First-principles data

| Crystal | Space group | Functional | Average linear CTE at 300 K (r2SCAN) [ppm/K] | r2SCAN average linear TEC in the range 300–1000 K [ppm/K] | r2SCAN Grüneisen parameter γ at 300 K | r2SCAN thermal pressure coefficient at 300 K [MPa/K] |
|---|---|---|---|---|---|---|
| cubic HoAl₂ | Fd3̄m | r2SCAN, quasi-harmonic to first order | 10.5 | 11.2 | 1.41 | 2.73 |